Relaxed structures from a DFT study of V on Si's site near the interface of SiO2 on the polar faces of 4H-SiC

They can include metastable forms and reference structures, such as a clean host or a free molecule. Learned potentials proposed many of the starting structures, and made any amorphous part.

A periodic cell (C182H16O126Si239V, charge -3, net moment 2 μB), relaxed in HSE06:
564
Lattice="10.6704 11.089 0 -11.524 11.089 0 -0.8096 0.6209 25.9901" pbc="T T T"
C 3.994 4.586 0.549
C 3.681 15.698 0.49
C -7.901 7.629 0.637
C 3.099 7.655 0.644
C 8.364 9.117 0.6
C -2.155 17.02 0.596
C -4.926 6.87 0.713
C -2.823 9.063 0.714
C 7.558 12.15 0.735
C -6.573 12.735 0.682
C 4.537 12.714 0.689
C 0.577 16.449 0.74
C 1.885 2.379 0.804
C -1.078 3.083 0.835
C -4.043 3.898 0.81
C 0.952 5.316 0.751
C -1.917 6.094 0.839
C 5.879 6.789 0.76
C 0.158 8.317 0.824
C -5.779 9.832 0.805
C 5.318 9.8 0.775
C -8.754 10.568 0.8
C 2.315 10.59 0.765
C -0.672 11.244 0.781
C 10.464 11.24 0.805
C -3.559 12.181 0.756
C 1.476 13.495 0.77
C -4.494 15.025 0.831
C -1.491 14.144 0.851
C -0.208 19.402 0.854
V -3.662 18.3 1.05
Si 2.736 5.864 1.189
Si 7.1 10.287 1.195
Si 3.224 13.983 1.235
Si 2.342 16.943 1.155
Si -6.211 8.096 1.337
Si -4.059 10.369 1.281
Si -7.911 13.974 1.269
Si 5.327 16.22 1.3
Si 0.61 3.588 1.413
Si -2.349 4.337 1.42
Si -3.241 7.349 1.362
Si 4.821 8.088 1.368
Si 1.868 8.851 1.352
Si -1.12 9.542 1.375
Si 4.056 11.033 1.366
Si -7.05 11.056 1.388
Si -10.054 11.752 1.413
Si 1.036 11.786 1.388
Si -4.915 13.307 1.386
Si 6.199 13.263 1.372
Si 0.189 14.722 1.369
Si -2.73 15.477 1.366
Si -5.851 16.203 1.353
Si -0.673 17.674 1.429
Si 1.483 19.908 1.363
Si -1.542 20.6 1.369
Si -0.231 6.608 1.457
Si -1.883 12.489 1.51
Si 9.224 12.458 1.512
C 2.745 5.855 3.146
C 2.342 16.937 3.128
C -3.219 7.339 3.248
C -6.209 8.082 3.228
C 1.897 8.827 3.246
C -4.059 10.331 3.206
C 7.046 10.312 3.165
C 4.041 11.038 3.25
C -7.904 13.986 3.198
C 3.206 13.995 3.17
C -5.814 16.193 3.249
C 5.311 16.21 3.206
C 0.624 3.619 3.292
C -2.356 4.373 3.291
C -0.221 6.588 3.311
C 4.857 8.091 3.251
C -9.176 8.811 3.256
C -1.098 9.545 3.266
C -7.052 11.045 3.269
C -10.044 11.761 3.295
C 1.046 11.777 3.271
C 6.182 13.246 3.256
C -4.93 13.256 3.272
C 0.204 14.722 3.268
C -2.786 15.464 3.271
C -0.66 17.68 3.304
C -3.649 18.407 3.257
C -1.518 20.623 3.273
C -1.92 12.493 3.353
C 9.181 12.488 3.352
Si 2.347 4.134 3.836
Si 4.45 6.355 3.835
Si -4.503 8.59 3.839
Si 6.618 8.556 3.794
Si 5.765 11.506 3.844
Si 4.892 14.481 3.842
Si 1.921 15.227 3.814
Si -4.078 16.718 3.838
Si 4.025 17.438 3.822
Si 1.061 18.163 3.836
Si 0.215 1.897 3.932
Si -0.646 4.856 3.905
Si -3.656 5.609 3.86
Si 1.5 7.089 3.857
Si -1.513 7.826 3.891
Si -7.486 9.313 3.874
Si 3.607 9.318 3.878
Si 0.617 10.048 3.882
Si 8.727 10.746 3.887
Si -2.369 10.774 3.905
Si -5.347 11.536 3.875
Si -8.336 12.271 3.878
Si 2.768 12.277 3.852
Si -0.213 13.013 3.915
Si 7.882 13.728 3.898
Si -3.219 13.754 3.889
Si -6.215 14.485 3.873
Si -1.085 15.958 3.882
Si -1.977 18.896 3.866
Si 0.187 21.113 3.884
C -6.638 6.352 5.733
C 4.451 6.352 5.746
C -4.504 8.577 5.744
C 6.585 8.577 5.733
C 4.891 14.478 5.748
C 1.923 15.223 5.737
C 1.071 18.167 5.748
C 0.204 1.904 5.81
C 2.347 4.133 5.752
C -0.65 4.859 5.785
C -3.652 5.607 5.755
C 1.495 7.085 5.758
C -1.51 7.82 5.778
C -7.484 9.311 5.773
C 3.602 9.316 5.775
C 0.62 10.042 5.782
C -2.372 10.764 5.79
C 8.724 10.761 5.782
C -5.351 11.513 5.771
C 5.747 11.511 5.751
C -8.336 12.266 5.782
C 2.762 12.271 5.762
C -0.222 12.999 5.799
C -3.226 13.73 5.781
C 7.875 13.73 5.782
C -6.214 14.471 5.773
C -1.08 15.947 5.776
C -4.085 16.683 5.76
C -1.935 18.907 5.779
C 0.199 21.123 5.787
Si -3.66 18.424 6.339
Si 0.644 3.634 6.384
Si -2.367 4.368 6.373
Si 2.767 5.854 6.386
Si -0.213 6.589 6.371
Si -3.23 7.339 6.361
Si -6.209 8.074 6.369
Si 4.891 8.079 6.363
Si 1.908 8.81 6.39
Si -1.085 9.544 6.399
Si -4.079 10.287 6.398
Si 7.016 10.276 6.384
Si -7.056 11.032 6.396
Si 4.042 11.035 6.383
Si -10.04 11.758 6.406
Si 1.058 11.771 6.396
Si -1.943 12.498 6.38
Si 9.153 12.484 6.382
Si -4.933 13.235 6.382
Si 6.162 13.228 6.369
Si -7.909 13.986 6.398
Si 3.189 13.991 6.379
Si 0.214 14.732 6.372
Si -2.798 15.463 6.367
Si -5.789 16.208 6.361
Si 5.305 16.208 6.356
Si 2.337 16.941 6.374
Si -0.645 17.679 6.357
Si 1.482 19.89 6.383
Si -1.515 20.621 6.39
C -5.368 5.118 8.245
C -3.233 7.34 8.241
C -0.636 17.677 8.246
C -3.663 18.428 8.234
C 0.646 3.634 8.267
C -2.364 4.364 8.256
C 2.759 5.848 8.289
C -0.21 6.589 8.252
C -6.207 8.07 8.27
C 4.886 8.071 8.269
C -9.187 8.802 8.282
C 1.907 8.804 8.285
C -1.084 9.542 8.287
C -4.081 10.286 8.294
C 7.015 10.286 8.287
C -7.06 11.026 8.297
C 4.037 11.029 8.288
C -10.043 11.764 8.302
C 1.055 11.767 8.293
C -1.944 12.487 8.26
C 9.152 12.485 8.261
C -4.94 13.221 8.27
C 6.156 13.22 8.259
C -7.911 13.98 8.3
C 3.19 13.981 8.285
C 0.221 14.724 8.258
C -2.79 15.452 8.257
C -5.799 16.207 8.253
C 2.336 16.937 8.28
C -1.511 20.632 8.286
Si -1.055 3.108 8.847
Si -1.933 6.121 8.822
Si -1.481 14.203 8.843
Si -4.53 14.955 8.834
Si 6.566 14.95 8.83
Si -2.361 17.212 8.815
Si 1.055 5.352 8.911
Si -4.931 6.837 8.884
Si -7.907 7.571 8.911
Si 3.192 7.572 8.913
Si 0.2 8.308 8.9
Si -2.799 9.053 8.901
Si -5.786 9.789 8.922
Si 5.312 9.789 8.915
Si -8.764 10.526 8.914
Si 2.335 10.53 8.91
Si -11.761 11.269 8.905
Si -0.661 11.274 8.903
Si -3.646 12.014 8.915
Si 7.449 12.009 8.909
Si -6.639 12.746 8.942
Si 4.458 12.746 8.933
Si -9.613 13.494 8.927
Si 1.486 13.498 8.917
Si -7.488 15.704 8.919
Si 3.608 15.703 8.91
Si 0.627 16.443 8.902
Si -5.357 17.927 8.881
Si -0.229 19.394 8.893
Si -3.227 20.138 8.893
C -1.044 3.095 10.71
C -1.934 6.123 10.672
C -1.469 14.184 10.708
C -4.541 14.939 10.688
C 6.557 14.939 10.683
C -2.36 17.213 10.669
C 1.052 5.344 10.823
C -4.931 6.833 10.783
C -7.903 7.57 10.82
C 3.193 7.57 10.823
C 0.194 8.298 10.792
C -2.801 9.048 10.798
C -5.787 9.787 10.829
C 5.31 9.787 10.824
C -8.769 10.526 10.806
C 2.329 10.527 10.802
C -11.765 11.277 10.801
C -0.667 11.277 10.798
C -3.644 12.015 10.829
C 7.452 12.014 10.824
C -9.616 13.501 10.835
C 1.483 13.502 10.827
C -7.487 15.7 10.83
C 3.613 15.7 10.82
C 0.627 16.434 10.816
C -5.358 17.922 10.784
C -0.232 19.387 10.789
C -3.228 20.136 10.793
C -6.644 12.742 10.875
C 4.454 12.742 10.866
Si -2.365 4.356 11.086
Si -2.79 15.446 11.084
Si -1.511 1.426 11.449
Si -5.326 5.094 11.38
Si -0.258 6.563 11.392
Si -3.215 7.301 11.381
Si -9.201 8.801 11.413
Si 1.898 8.802 11.413
Si -1.084 9.546 11.39
Si -4.077 10.283 11.437
Si 7.022 10.28 11.43
Si -10.053 11.766 11.406
Si 1.047 11.768 11.4
Si -1.935 12.518 11.449
Si -4.918 13.257 11.45
Si 6.179 13.255 11.443
Si 0.178 14.713 11.448
Si -5.752 16.185 11.385
Si 2.338 16.935 11.445
Si -0.684 17.652 11.387
Si -3.641 18.39 11.377
Si -1.511 20.633 11.387
Si 0.603 3.623 11.455
Si 2.764 5.846 11.452
Si -6.196 8.063 11.458
Si 4.902 8.062 11.457
Si -7.076 11 11.479
Si 4.023 11 11.473
Si -7.924 13.992 11.502
Si 3.175 13.993 11.493
C -2.359 4.337 12.81
C -2.785 15.426 12.809
C -5.28 5.08 13.261
C -0.287 6.53 13.293
C -3.198 7.268 13.277
C -9.22 8.795 13.29
C 1.877 8.796 13.288
C -1.083 9.557 13.26
C -4.079 10.28 13.328
C 7.021 10.277 13.319
C -10.05 11.765 13.264
C 1.049 11.767 13.259
C -5.707 16.17 13.267
C -0.712 17.619 13.29
C -3.623 18.356 13.274
C -1.509 20.645 13.259
C -1.517 1.45 13.43
C 0.561 3.624 13.409
C 2.782 5.858 13.36
C -6.18 8.054 13.401
C 4.918 8.054 13.402
C -7.081 10.979 13.404
C 4.019 10.979 13.399
C -1.942 12.54 13.43
C -4.904 13.267 13.385
C 6.194 13.266 13.377
C 0.136 14.714 13.402
C 2.357 16.947 13.351
C -7.945 14.009 13.468
C 3.155 14.01 13.458
Si -0.906 4.791 13.839
Si -3.461 5.435 13.784
Si -1.503 7.813 13.837
Si -1.331 15.881 13.835
Si -3.886 16.525 13.783
Si -1.929 18.901 13.835
Si -2.743 2.879 13.867
Si -6.544 6.297 13.912
Si 4.554 6.297 13.919
Si 1.419 7.072 13.889
Si 6.664 8.523 13.949
Si -10.482 10.043 13.878
Si 0.616 10.046 13.874
Si -2.37 10.772 13.928
Si 8.727 10.77 13.925
Si -3.169 13.971 13.869
Si 0.992 18.159 13.886
Si 0.222 1.87 13.99
Si 2.242 4.196 14.042
Si -4.436 8.524 13.952
Si -7.544 9.213 14.031
Si 3.554 9.213 14.028
Si -5.359 11.518 13.965
Si 5.744 11.514 13.955
Si -8.368 12.233 13.965
Si 2.733 12.235 13.956
Si -0.203 12.962 13.986
Si -6.177 14.504 13.96
Si 4.921 14.503 13.951
Si 1.817 15.285 14.032
C -2.381 4.406 15.127
C -2.803 15.497 15.125
H 1.255 7.147 15.336
H 0.833 18.229 15.334
O -6.305 6.161 15.54
O 4.788 6.159 15.548
O -1.56 7.936 15.467
O -10.435 10.206 15.523
O 0.664 10.211 15.518
O -1.986 19.024 15.465
O 0.424 1.65 15.65
O -4.11 8.553 15.583
O 6.99 8.551 15.579
O -7.774 8.932 15.649
O 3.321 8.931 15.646
O -2.365 10.5 15.559
O 8.732 10.499 15.555
O -5.475 11.523 15.582
O 5.649 11.513 15.569
O -8.582 12.106 15.595
O 2.52 12.111 15.585
O -0.001 12.744 15.646
O -6.017 14.719 15.59
O 5.088 14.719 15.581
O 1.553 15.575 15.645
O 1.977 4.48 15.658
Si -2.615 8.989 16.12
Si -3.041 20.077 16.12
H -2.4 4.443 16.212
Si -10.006 11.62 16.223
Si 1.096 11.627 16.211
H -2.82 15.539 16.21
Si -6.349 16.001 16.519
Si 4.75 16.001 16.507
H -0.712 1.784 17.067
Si 2.385 5.127 17.096
O 2.426 6.741 17.079
Si -8.031 8.241 17.11
Si 3.064 8.236 17.105
Si -5.328 11.836 17.145
Si 5.792 11.809 17.136
H -1.143 12.841 17.072
Si 1.96 16.217 17.085
O 2.011 17.832 17.079
O 7.028 12.821 17.329
O -4.099 12.861 17.316
O -7.658 15.656 17.397
O 3.441 15.653 17.381
O -4.847 5.278 17.648
O -2.359 8.911 17.686
O -6.663 12.55 17.736
O 4.455 12.533 17.701
O -5.266 16.36 17.653
O -2.785 20.006 17.684
O -6.577 8.187 17.799
O 4.515 8.167 17.793
O 6.049 10.375 17.848
O -9.895 11.469 17.821
O 1.208 11.476 17.808
O -1.072 1.551 17.931
O -5.054 10.405 17.866
O -1.537 12.6 17.918
O 2.063 9.085 18.047
O -9.03 9.086 18.057
O 1.494 4.589 18.332
O 1.07 15.666 18.31
Si -2.933 13.231 18.373
Si 8.178 13.203 18.4
O -2.431 3.741 18.518
O -2.814 14.849 18.49
Si 5.561 9.047 18.641
O -2.191 6.44 18.709
Si -5.54 9.07 18.651
O -2.589 17.538 18.692
Si -2.727 7.955 18.932
Si -9.645 10.294 18.948
Si 1.465 10.306 18.931
Si -3.147 19.045 18.931
O -4.335 8.071 19.047
O -4.761 19.132 19.026
Si -6.999 13.303 19.137
Si 4.102 13.277 19.101
Si -5.261 5.018 19.237
O 2.538 13.654 19.198
O -8.557 13.7 19.275
Si -5.645 16.114 19.252
O -6.061 14.566 19.4
O 5.019 14.554 19.376
Si -2.45 5.034 19.492
Si -2.819 16.134 19.485
O 0.053 9.996 19.639
Si 1.446 14.759 19.623
Si 1.854 3.706 19.663
H -6.688 17.015 19.731
H 4.357 17.004 19.704
O -0.37 21.058 19.666
O -3.368 12.531 19.762
O 7.776 12.477 19.78
O 4.845 9.541 19.981
O -6.249 9.556 20
O -3.926 5.209 20.13
O 2.497 10.641 20.146
O 0.085 14.053 20.132
O -4.297 16.283 20.126
O 0.494 2.995 20.172
O -8.6 10.651 20.152
O 4.515 12.228 20.236
O -2.046 8.551 20.25
O -6.586 12.247 20.272
O -2.493 19.639 20.254
O -1.716 15.897 20.623
O -1.37 4.8 20.655
Si -7.059 10.766 20.681
Si 4.046 10.755 20.672
Si -1.018 9.663 20.804
O 2.036 15.661 20.847
O 2.39 4.641 20.897
Si -1.424 20.69 20.855
Si -0.557 3.546 21.294
O -1.881 10.942 21.273
O 9.258 10.905 21.315
Si -2.865 12.231 21.264
Si 8.242 12.167 21.303
Si -0.923 14.642 21.28
O -1.565 2.389 21.74
O -1.977 13.508 21.708
O 1.004 6.669 21.768
O 0.705 17.684 21.792
O -0.64 19.957 22.046
O -0.252 9.002 22.063
Si 1.59 5.215 22.2
O -6.596 10.701 22.227
O 4.475 10.688 22.212
O -4.189 12.006 22.177
O 6.889 11.998 22.176
Si 1.272 16.228 22.185
O 0.355 4.179 22.481
O 0.051 15.173 22.459
Si 0.165 7.621 22.774
Si -0.245 18.568 22.801
Si 5.733 11.269 23.103
Si -5.481 11.549 23.069
O -1.167 6.799 23.225
O -1.458 17.614 23.208
O 2.215 16.36 23.494
O 2.397 5.437 23.569
O -6.274 12.706 23.826
O 6.421 10.089 23.892
O 0.798 18.955 24.001
O 1.091 7.899 24.062
O 4.947 12.288 24.115
O -2.31 4.509 24.153
O -7.48 14.771 24.232
O -5.966 5.994 24.313
O -7.133 8.184 24.282
O 3.849 8.23 24.257
O -4.402 8.291 24.308
O 2.23 10.124 24.311
O 8.726 10.632 24.298
O -4.948 10.677 24.301
O -0.025 11.494 24.34
O 3.984 14.689 24.267
O -6.629 17.066 24.315
O -1.211 2.176 24.401
O -8.71 10.099 24.37
O -2.405 10.516 24.366
O -11.049 11.333 24.369
O -8.84 12.637 24.4
O 2.317 12.679 24.376
O -1.856 13.31 24.357
O -2.943 15.881 24.38
Si -1.532 5.905 24.515
O -2.608 19.227 24.493
Si 3.379 16.146 24.602
Si 3.566 5.128 24.66
O -4.905 19.013 24.734
Si -3.812 20.401 24.73
Si -5.755 7.522 24.834
Si -8.644 8.539 24.768
Si 2.37 8.589 24.785
Si 3.806 13.188 24.807
Si -7.418 13.294 24.786
Si -2.21 17.531 24.754
Si 5.123 7.454 24.944
Si -3.772 9.733 24.853
Si -9.57 11.314 24.949
Si 1.48 11.399 24.909
Si 9.675 11.726 24.922
Si -1.51 11.813 24.904
Si -2.27 3.17 25.098
Si -2.803 14.443 25.106
O -0.127 5.686 25.329
O -2.55 6.808 25.397
O -4.115 13.335 25.391
O 7.071 13.266 25.357
O -0.617 17.091 25.357
H 0.996 3.001 25.7
H -4.805 4.498 25.707
H -0.661 8.892 25.72
H 4.461 10.393 25.671
H -6.633 10.465 25.703
H 0.584 14.125 25.665
H -5.298 15.653 25.726
H -1.075 19.969 25.75
